## chd adsorbed on Al-terminated Al3Ti(110), chd: 1,3-cyclohexadiene
rev-vdW-DF2 results
zero-point energy change on adsorption: -0.01 eV
net Bader charge on the adsorbate: -0.92 e
work function change on adsorption (one adsorbate per 1.4 nm²): -0.21 eV
highest harmonic wavenumber of the adsorbate: 3073 cm-1

## Ca/V co-doped rocksalt AlN with 25% Ca and 12.5% V on the cation sites, fully relaxed Al30Ca12V6N48 supercell, one special quasi-random structure
HSE06 on r2SCAN+rVV10 geometries results
remark: this method missed its lab check
computed band gap (counting any defect levels): 2.16 eV

## gaseous Co(MeCp), name: (methylcyclopentadienyl)cobalt
binary-encounter-Bethe (BEB) theory on Hartree-Fock orbitals with an ωB97M-V threshold results
remark: not checked against measurements; Hartree-Fock's electronic state may differ from DFT's
total electron-impact ionization cross section at 50 eV: 15.8 Å²
total electron-impact ionization cross section at 70 eV: 17.0 Å²
total electron-impact ionization cross section at 100 eV: 16.9 Å²
total electron-impact ionization cross section at 200 eV: 14.0 Å²
total electron-impact ionization cross section at 500 eV: 8.64 Å²
total electron-impact ionization cross section at 1000 eV: 5.37 Å²

## clean Cu(111) surface, reaction C4H10O3P* + H2 → BuPO3H2 + H* at a full inhibitor layer of butylphosphonic acid (bound by BuPO3H2 → PC4H10O3* + ½ H2; 5.4 per nm²), 1.48 nm² surface unit cell, gas-phase pressure of 10 Pa
transition-state theory on rev-vdW-DF2//r2SCAN+rVV10 results
remark: r2SCAN+rVV10 missed its lab check on layers' densities and losses; the saddle may be that of another motion; the top comes before the co-reactant splits
log10 of the reverse rate constant in s⁻¹ (250 °C): 1.4
log10 of the reaction probability per collision (250 °C): -12.6

## Si(100)-(2×1), with one Cl on each dimer atom, etch step (*Si)2(*SiCl)Si• + IF5(g) → (*Si)2(*SiCl)SiF + IF4(g) (the dangling bond taking F from IF5), 1.18 nm² cell
rev-vdW-DF2//r2SCAN+rVV10 results
remark: not checked against measurements; its electronic state is in doubt
reaction energy (from the separated reactants to the adsorbed products, before desorption): -2.23 eV
desorption energy of the gaseous product: 0.32 eV

## gas-phase ion-pair formation e⁻ + BCpCl2 → BCpCl⁺ + Cl⁻ + e⁻
ωB97M-V//ωB97X-D3(BJ) results
remark: not checked against measurements
thermochemical threshold energy at 0 K: 6.32 eV

## adsorbed P2 on Al/Ni-terminated NiAl(110)
RPBE//rev-vdW-DF2 results
remark: the same calculation in rev-vdW-DF2 missed its lab check; some starts fell apart, so it may be short-lived
formation energy (against PH3(g) and H2(g)): -0.90 eV

## GaN in P6_3mc, threading dislocation of pure edge character (Burgers vector a), Burgers vector 1/3⟨11-20⟩, line along [0001], glide plane (1-100), core structure: 5/7 ring, dipole array with cores 17 Å apart
dielectric-dependent r2SCAN hybrid on r2SCAN geometries results
remark: the same calculation in HSE06 missed its lab check
highest filled level above the bulk valence band (with a bulk gap of 3.7 eV): 1.30 eV
lowest empty level above the bulk valence band (with a bulk gap of 3.7 eV): 3.50 eV